monoclinic C10H10Cu2O12 (P21/c, #14) by r²SCAN+rVV10 => me* 13.00 mₑ
LaCoCu (P21/c) by r2SCAN => number of electrons in occupied 3d states per Cu atom 9.7, mean energy of the filled copper 3d states measured from the Fermi level -3.06 eV
tetragonal Y2WC2 (P42/mnm, #136) by r2SCAN => CIELAB lightness 71, a* 5, CIE 1976 b* coordinate 6, C* value in CIELAB color space 8
rhombohedral Tl3Bi3NpSe8 (R-3m, #166) by r²SCAN+rVV10 => me* 0.37 mₑ
monoclinic Mg8Ni2Rh (C2/m, #12) by r2SCAN => 46 component of the elastic stiffness tensor in Voigt notation 13.0 GPa
cubic Pa2Ir6B (Fm-3m, #225) by r2SCAN => calculated bandgap energy 0.0 eV
trigonal Nb3VSn2C2 (P3m1, #156) by r2SCAN => 11 component of the elastic stiffness tensor in Voigt notation 229 GPa, 12 component of the elastic stiffness tensor in Voigt notation 72.5 GPa, 13 component of the elastic stiffness tensor in Voigt notation 135 GPa, 33 component of the elastic stiffness tensor in Voigt notation 262 GPa, 44 component of the elastic stiffness tensor in Voigt notation 100 GPa, 14 component of the elastic stiffness tensor in Voigt notation 2.9 GPa
monoclinic NaAc(TeO3)2 (C2/c, #15) by r2SCAN => calculated lowest direct bandgap 3.35 eV, calculated SOC-corrected band gap 3.29 eV
fergusonite TbNbO4 by r2SCAN => bulk/shear modulus ratio 2.41, longitudinal sound velocity vL 5.80 km s⁻¹, transverse elastic wave velocity vt 3.00 km s⁻¹, Debye velocity 3.36 km s⁻¹, θD 431 K, minimum lattice thermal conductivity 1.2 W/(m K)
tetragonal Mg3ZnGa12 (P4/mmm, #123) by r2SCAN => ε2 at 0.5 eV excluding the intraband (Drude) term 145, ε2 at 0.75 eV excluding the intraband (Drude) term 175, ε2 at 1 eV excluding the intraband (Drude) term 138, ε2 at 1.25 eV excluding the intraband (Drude) term 69, ε2 at 1.5 eV excluding the intraband (Drude) term 38, ε2 at 2 eV excluding the intraband (Drude) term 19
monoclinic CsTlCdBr4 (P21/m, #11) by HSE06 => calculated bandgap energy 4.4 eV
triclinic C13H13ClN2OS (P-1, #2) by r²SCAN + SOC => spin splitting ΔEVB 0.00 meV, coefficient α of the SOC-induced valence-band spin splitting 0.00 eV Å, conduction-band spin splitting 0.00 meV, spin-splitting parameter α of the conduction band 0.00 eV Å